DFT results

## OH-terminated α-cristobalite SiO2(101) with 4.9 single Si-OH groups per nm², band of the antisymmetric C-H stretch of CH3 bonded to N (the higher in wavenumber of 2 such; 3 modes per cell) at the reacting site before the step O-Hf(C5H5)(NMe2)2* → O-HfH(C5H5)(NMe2)* + MeN=CH2 (earlier: HfCp(NMe2)3 binds at O-H and loses NMe2 as HNMe2), lateral cell size 1.6 nm²
r²SCAN+rVV10 results
average length of the stretching bonds: 1.092 Å
Cartesian force constant of the bonded pair projected onto the bond axis: 29.9 eV/Å²

## clean Si(111)-2×2 with adatoms, band of the antisymmetric B-H stretch of BH3 bonded to Si (2 modes per cell) at the reacting site after the step B2H6(g) → BH3* + BH3(g) (at an adatom and the nearest rest atom (bare Si and bare Si)), lateral cell size 1.5 nm²
r²SCAN+rVV10 results
remark: the product may have lower forms
average length of the stretching bonds: 1.216 Å
Cartesian force constant of the bonded pair projected onto the bond axis: 18.3 eV/Å²

## pristine β-Si3N4(0001), band of the symmetric C-H stretch of CH3 bonded to N (3 modes per cell) at the reacting site after the step Hf(NEtMe)4 → Hf(NEtMe)3* + NEtMe*, lateral cell size 1.5 nm²
GGA-PBEsol results
remark: the product may have lower forms
average length of the stretching bonds: 1.109 Å

## clean (2 × 1) Ge(001) surface, band of the Si-H stretch of SiH3 bonded to Si (the lower in wavenumber of 2 such; one mode per cell) at the reacting site after the step Si2H6(g) → Si2H5* + H* (at neighbouring atoms of two dimers in one row (bare Ge and bare Ge)), lateral cell size 2.6 nm²
r²SCAN+rVV10 results
remark: the product may have lower forms
average length of the stretching bonds: 1.494 Å
Cartesian force constant of the bonded pair projected onto the bond axis: 15.4 eV/Å²

## clean AlAs(110), band of the As-H stretch of AsH bonded to Al and C (one mode per cell) at the reacting site after the step AsH2C(CH3)3(g) → AsHC(CH3)3* + H* (at two bonded surface atoms (bare Al and bare As)), 1.4 nm² cell
rev-vdW-DF2 results
remark: the product may have lower forms
average length of the stretching bonds: 1.534 Å

## fluorinated wurtzite ZnO(10-10), with 11.9 F per nm², band of the Zn-F stretch of F bonded to two Zn (mixed with the antisymmetric Zn-F stretch of F bonded to two Zn; antisymmetric Zn-F stretch of F bonded to three Zn; one mode per cell), 1.3 nm² cell
r²SCAN+rVV10 results
average length of the stretching bonds: 1.939 Å
Cartesian force constant of the bonded pair projected onto the bond axis: 7.4 eV/Å²
relative weight of the specified vibration in the band: 29 %

## fluorinated β-Ga2O3(010), with 2.9 terminal F and 8.7 bridging F per nm², band of the Ga-F stretch of F bonded to Ga (4 modes per cell), lateral cell size 1.4 nm²
GGA-PBEsol results
average length of the stretching bonds: 1.749 Å

## AlN(10-10), with one NH2 on each top Al and one H on each top N, band of the N-H stretch of weakly hydrogen-bonded NH bonded to three Al (one mode per cell) at the reacting site before the step N-H* + MoO2Cl2 → N-MoO2Cl* + HCl, 0.9 nm² cell
rev-vdW-DF2 results
average length of the stretching bonds: 1.040 Å

## hydroxylated monoclinic HfO2(001) slab carrying 7.6 bridging OH groups per square nanometer, band of the Si-O stretch of O bonded to two Hf and Si (mixed with the skeletal bend at Si bonded to three C and O; one mode per cell) at the reacting site after the step O-H* + SiMe3(NMe2) → O-SiMe3* + HNMe2, lateral cell size 1.1 nm²
GGA-PBEsol results
remark: the product may have lower forms
average length of the stretching bonds: 1.682 Å

## hydroxylated α-Al2O3(0001) slab bearing 15.3 bridging OH per square nanometer of surface, band of the O-Si stretch of SiH3 bonded to O (mixed with the antisymmetric deformation of SiH3 bonded to O; skeletal bend at Al bonded to six O; one mode per cell) at the reacting site after the step O-H* + SiH3(NSi2H6) → O-SiH3* + disilazane, lateral cell size 1.4 nm²
r²SCAN+rVV10 results
remark: the product may have lower forms
average length of the stretching bonds: 1.626 Å
Cartesian force constant of the bonded pair projected onto the bond axis: 27.5 eV/Å²
relative weight of the specified vibration in the band: 49 %